First-principles data

Calculations on the (010) surface plane of ordered Hg$_{0.4}$Zn$_{0.6}$Se$_{0.6}$Te$_{0.4}$ (space group Cm) (d$_{slab}$ = 6.3 Å) with GGA-PBEsol yield an electron affinity of 4.04 eV.
With LDA, we obtain for a two-dimensional structure of PtSSe (space group C2/m) (1L nanosheet) an electron affinity of 4.69 eV.
Calculations on the (100) surface of CaO2 (space group Pna21) (14.0 Å film) with HSE yield an electron affinity of 1.21 eV.
With HISS+SOC, we obtain for the (100) surface plane of CdHg$_2$S$_3$ (space group I$\bar{4}$m2) (d$_{slab}$ = 8.3 Å) an electron affinity of 4.38 eV.
With HLE16, we obtain for the (11$\bar{2}$0) surface plane of MnPbTeO$_6$ (space group P312) (d$_{slab}$ = 5.1 Å) (remark: not the ground state) an electron affinity of 7.55 eV.
Calculations on the (100) surface plane of barium trisulfide (BaS$_3$) (space group Aea2) (d$_{slab}$ = 13.7 Å) with r²SCAN yield an electron affinity of 3.03 eV.
With LDA, we obtain for the (010) surface plane of RbKSe$_5$ (space group Cm) (d$_{slab}$ = 12.6 Å) (remark: doubtful: the cells may differ in a second way, such as a distortion that only some of them made, so their differences needn't come from the stated change) an electron affinity of 3.53 eV.
With GGA-PBEsol, we obtain for the (100) surface plane of Na$_2$PtSe$_2$ (space group Cmc2$_1$) (d$_{slab}$ = 7.4 Å) an electron affinity of 3.28 eV.
With HSE, we obtain for a sheet of SnSSe an electron affinity of 5.00 eV.
Calculations on the (11$\bar{2}$0) surface plane of Sr$_2$SbBr (space group R$\bar{3}$m) (d$_{slab}$ = 9.5 Å) with HSE12 yield an electron affinity of 2.51 eV.
Calculations on the (100) surface plane of NaBaAgSnSe$_4$ (space group I$\bar{4}$) (d$_{slab}$ = 3.7 Å) with PBEsol+D3(BJ)+SOC yield an electron affinity of 3.90 eV.
With HSE12s, we obtain for the (100) surface of TiSiC2 (space group P-4m2) (7.9 Å film) an electron affinity of 3.67 eV.
Calculations on a two-dimensional structure of gallium selenide (GaSe) (space group C2/m) (2 ML) with SOGGA yield an electron affinity of 3.75 eV. In experiments on GaSe (phase not stated), the electron affinity is 3.35 eV.
With HISS, we obtain for the (001) surface of YInO3 (space group Pnma) (10.9 Å film) an electron affinity of 2.87 eV.
Calculations on the (001) surface plane of SrOsO$_3$ (space group C2/m) (d$_{slab}$ = 12.3 Å) with HSE yield an electron affinity of 4.36 eV.
Calculations on the (100) surface plane of ordered CdSn$_{0.5}$Si$_{0.5}$P$_2$ (space group I$\bar{4}$) (d$_{slab}$ = 14.4 Å) with HSE yield an electron affinity of 3.76 eV.
Calculations on a thin (001)-oriented layer of RbNaCdO$_2$ (≈7-Å-thick layer with the outermost Rb substituted by Cs, indices in the ordered crystal's lattice basis) with HLE17 yield an electron affinity of 2.10 eV.
Calculations on neutral $\mathrm{V_{Sn}}$ in a sheet of LiSnBr$_3$ (20-atom simulation cell) with HSE03 (remark: doubtful) yield an electron affinity of 5.06 eV.
Calculations on the (100) surface plane of AgCuAl$_2$Se$_4$ (space group I$\bar{4}$2m) (d$_{slab}$ = 11.2 Å) with r2SCAN+D3(BJ) yield an electron affinity of 4.84 eV.
Calculations on the (11-20) surface of Na2Nb2Se3S (space group P3m1) (8.7 Å film) with HISS yield an electron affinity of 3.96 eV.
Calculations on the (100) surface plane of BaIn$_2$Te$_4$ (space group I422) (d$_{slab}$ = 12.7 Å) with GGA-PBEsol yield an electron affinity of 4.20 eV.
With LDA, we obtain for a two-dimensional structure of Bi$_2$Se$_2$Te (remark: doubtful) an electron affinity of 4.89 eV.
With LDA, we obtain for a two-dimensional structure of Hf$_3$S$_3$Se$_2$Te (space group R3) (1L nanosheet) (remark: doubtful) an electron affinity of 5.18 eV.
Calculations on a two-dimensional structure of PdGeS$_3$ (space group Cmc2$_1$) (2 ML) with HSE12 yield an electron affinity of 4.35 eV.
Calculations on the (10$\bar{1}$1) surface plane of magnesium hafnate (MgHfO$_3$) (space group R$\bar{3}$) (d$_{slab}$ = 4.4 Å) with r²SCAN yield an electron affinity of 1.19 eV.
Calculations on the (010) surface of MgLa2PtO6 (space group P21/c) (5.6 Å film) with HSE yield an electron affinity of 4.21 eV.
With MS-PBEl, we obtain for a two-dimensional structure of InBiS (space group C2/m) (3 ML) an electron affinity of 3.73 eV.
Calculations on the (10$\bar{1}$1) surface plane of PdTl$_2$F$_6$ (space group P$\bar{3}$m1) (d$_{slab}$ = 10.4 Å) with r²SCAN yield an electron affinity of 5.80 eV.
Calculations on a two-dimensional structure of ordered In$_{0.375}$Ga$_{0.625}$Se$_{0.5}$S$_{0.5}$ (space group Pm) (2 ML) with r2SCAN+D3(BJ) (remark: doubtful) yield an electron affinity of 4.02 eV.
With GGA-PBEsol, we obtain for the (010) surface of Cd2HgZn2S5 (space group Cm) (4.0 Å film) an electron affinity of 3.84 eV.
With HSE06+D3, we obtain for a two-dimensional structure of Ag$_2$CdP$_2$S$_6$ (space group C2/c) (2 ML) an electron affinity of 3.71 eV.
With r2SCAN+D3(BJ), we obtain for a two-dimensional structure of Sb$_2$SeTe$_2$ (space group C2/m) (2 ML) an electron affinity of 4.54 eV.